Computed values

PBEsol run on CdZn4S5 (R3m) finished: cell volume per atom = 20.3 A^3/atom
PBEsol run on Ag₂In₂SnSb (P4̄m2, #115) finished: density of states N(E) averaged over approximately EF ± 0.2 eV = 0.374 states/eV per atom
rev-vdW-DF2 run on ordered WS₀.₅SeTe₀.₅ (P3m1, #156), P3m1-ordered, unlike-pair fraction 17% (remark: doubtful: a label or description may not fit the structure that was computed) finished: computed band gap Eg = 0.15 eV
PBE run on Ga₅AlN₆ (Cm, #8) (remark: doubtful: it includes the strain energy of another functional's geometry) finished: ΔEf = -0.60 eV atom⁻¹
PBEsol run on PbHfO3 (Amm2) (remark: doubtful: it includes the strain energy of another functional's geometry) finished: energy difference ΔE with respect to the Pm3̄m phase = -32.81 meV atom⁻¹
SCAN run on YScAl₄N₆ (Cm, #8), -0.75% biaxial strain parallel to (001) finished: reciprocal of the direction-averaged inverse hole effective mass = 0.508 m_0
PBE run on SmMo₂Co₁₀ (Immm, #71) finished: ΔEf = -0.01 eV atom⁻¹
HSE06@PBE run on ordered Cd₀.₇₅Zn₀.₂₅S (P3m1, #156), -2.4% biaxial strain parallel to (0001) finished: computed band gap Eg = 2.26 eV
GFN1-xTB (tight binding) run on Ti₄CN₃ (C2/m, #12) finished: lowest optical phonon frequency at Γ (imaginary shown as negative) = 146.1 1/cm
PET-OMat-S (machine-learned potential) run on Ge9Si (I-4m2), -2.4% biaxial strain in the (001) plane finished: cell volume per atom = 22.8 A^3/atom
rVV10 run on Ga₂AlSb₃ (P3m1, #156) finished: computed band gap Eg = 0.19 eV
SCAN run on PbPS₃, 2D sheet, using the SnPS₃ cell parameters finished: E_vac − E_VBM = 6.37 eV
PBEsol run on ordered Ga₃.₅Al₀.₅NAs₃ (R3, #146) finished: crystallographic density Dx = 5.758 g/cm^3, average nearest-neighbour interatomic distance = 2.139 angstrom, length of lattice vector a = 9.263 angstrom, unit cell dimension c = 11.56 angstrom, mean bond length between the N site and its 4 nearest neighbours = 1.982 angstrom
PBE run on ordered Si₀.₅Ge₀.₅ (Cm, #8), ε_biax = +1.6% in the (010) plane, all other strains zero finished: computed band gap Eg = 0.43 eV [observed: Si0.5Ge0.5 (alloy, amorphous): optical gap 1.43 eV (film, hydrogenated a-Si,Ge:H, about 50 at.% Ge, magnetron sputtered, Tauc plot)]
PBEsol run on ordered AgIn₀.₅Ga₀.₅O₂ (C2/m, #12) finished: cell volume per atom = 13.2 A^3/atom
LDA run on 4H-SiC, uniaxially strained by +2.4% along [11̄00] finished: reciprocal of the direction-averaged inverse hole effective mass = 0.738 m_0 [observed: unstrained SiC (4H, P63mc): hole mass 1 m_e (300 K)]